Task: estimate the r2SCAN result for an In atom (bonded to 6 O; 2.61 Å from the defect) at interstitial H (charge -1; as a hydroxyl; nearest metals In at 2.6 Å, In at 2.6 Å, In at 2.6 Å, Ga at 2.8 Å and In at 2.9 Å) in amorphous In-Ga oxide (In:Ga = 2:1) (remark: such values missed their lab check, which had only other elements; a learned potential made the glass; it may ionize in a larger cell; metals trap two of the electrons, and in HSE06 such forms are almost never as stable as charge +1; the sign means little, as η is near 1).
Answer: C_Q (e²qQ/h) of ¹¹⁵In -178 MHz and EFG tensor asymmetry 0.96

Q: What does r2SCAN give for an In atom (bonded to 5 O and 1 H; to 6 O without the defect; 2.20 Å from the defect) at an O vacancy holding one H (charge +1; as H on metal; the missing O was bonded to 3 In; nearest metals In at 2.0 Å, In at 2.3 Å, In at 2.3 Å, Zn at 3.0 Å and In at 3.4 Å) in amorphous In-Zn oxide (In:Zn = 5:1) (remark: such values missed their lab check, which had only other elements; a learned potential made the glass)?
A: The C_Q (e²qQ/h) of ¹¹⁵In is -328 MHz and the EFG tensor asymmetry is 0.28.

Q: What does r2SCAN give for an In atom (bonded to 6 O; to 5 O without the defect; 2.64 Å from the defect) at interstitial H (charge -1; as a hydroxyl; nearest metals Ga at 2.6 Å, In at 2.6 Å, In at 2.6 Å, Ga at 3.1 Å and In at 3.2 Å) in amorphous In-Ga oxide (In:Ga = 1:1) (remark: such values missed their lab check, which had only other elements; a learned potential made the glass; it may ionize in a larger cell; metals trap two of the electrons, and in HSE06 such forms are almost never as stable as charge +1; includes a lasting rearrangement of the glass)?
A: The C_Q (e²qQ/h) of ¹¹⁵In is 120 MHz and the EFG tensor asymmetry is 0.81.

Task: estimate the r2SCAN result for an In atom (bonded to 6 O at 2.09 to 2.56 Å) in non-crystalline In–Ga–Zn oxide with [In]:[Ga]:[Zn] = 10:1:1 (pristine structure from quench run 7) (remark: such values missed their lab check, which had only other elements; a learned potential made the glass).
Answer: C_Q (e²qQ/h) of ¹¹⁵In 183 MHz and EFG tensor asymmetry 0.67

Task: estimate the r2SCAN result for an In atom (bonded to 5 O; 2.28 Å from the defect) at an O vacancy (charge +2; the missing O was bonded to 4 In and 1 Zn; nearest metals In at 2.3 Å, In at 2.3 Å, Zn at 2.4 Å, In at 2.4 Å and In at 2.5 Å) in amorphous indium-zinc oxide (2:1 In:Zn) (remark: such values missed their lab check, which had only other elements; a learned potential made the glass).
Answer: C_Q (e²qQ/h) of ¹¹⁵In 119 MHz and EFG tensor asymmetry 0.82

Task: estimate the r2SCAN result for an In atom (bonded to 5 O at 2.04 to 2.28 Å) in non-crystalline In–Ga–Zn oxide with [In]:[Ga]:[Zn] = 2:1:3 (pristine structure from quench run 3) (remark: such values missed their lab check, which had only other elements; a learned potential made the glass).
Answer: C_Q (e²qQ/h) of ¹¹⁵In -216 MHz and EFG tensor asymmetry 0.87

Q: What does LAK on r²SCAN geometries give for an In atom (bonded to 5 O and 2 H; to 6 O without the defect; 1.86 Å from the defect) at an O vacancy holding two H (charge 0; as two H on metals; the missing O was bonded to 3 In and 1 Ga; nearest metals In at 2.1 Å, Ga at 2.2 Å, In at 2.3 Å, In at 2.4 Å and In at 3.3 Å) in amorphous In-Ga oxide (In:Ga = 3:1) (remark: such values missed their lab check, which had only other elements; a learned potential made the glass; the sign means little, as η is near 1)?
A: The C_Q (e²qQ/h) of ¹¹⁵In is -112 MHz.